[LAK with a full core hole on r²SCAN geometries] low-density a-InGaZnO4 model with ρ = 5.24 g·cm⁻³, O atom (of a hydroxyl; neighbours Zn at 1.90 Å (which has 4 O), In at 2.14 Å (5 O); H at 0.972 Å; 0.97 Å from the defect) at interstitial H (charge +1; as a hydroxyl; nearest metals Zn at 2.5 Å, In at 2.7 Å, Zn at 3.0 Å, Zn at 3.1 Å and Ga at 3.4 Å), broadening width 1 eV, energies corrected to reproduce the experimental peak in ZnO (remark: such values missed their lab check; a learned potential made the glass; includes a lasting rearrangement of the glass): oxygen K-edge XAS onset (0.25 Mb cross-section threshold) = 533.29 eV, O K-edge XAS centroid (528–548 eV) = 539.12 eV, energy position of peak 1 of 2 in the O K-edge X-ray absorption near-edge structure = 537.5 eV, energy of the 2nd of 2 peaks in the O K-edge XANES = 545.2 eV
[r²SCAN with half a core hole] amorphous oxide of Ga and Zn in the atomic ratio 2:1, O atom (of a hydroxyl; neighbours Ga at 1.88 Å (which has 5 O), Zn at 1.90 Å (4 O); H at 0.989 Å; 0.99 Å from the defect) at interstitial H (charge +1; as a hydroxyl; nearest metals Ga at 2.4 Å, Zn at 2.5 Å, Zn at 2.6 Å, Ga at 2.7 Å and Ga at 3.0 Å), broadening width 1 eV, energies corrected to reproduce the experimental peak in ZnO (remark: such values missed their lab check; a learned potential made the glass; includes a lasting rearrangement of the glass): oxygen K-edge XAS onset (0.25 Mb cross-section threshold) = 533.63 eV, O K-edge XAS centroid (528–548 eV) = 540.88 eV, energy position of peak 1 of 4 in the O K-edge X-ray absorption near-edge structure = 535.2 eV, energy of the 2nd of 4 peaks in the O K-edge XANES = 537.9 eV, energy of the 3rd of 4 peaks in the O K-edge XAS spectrum = 540.7 eV, position of the 4th of 4 absorption peaks at the O K edge = 542.4 eV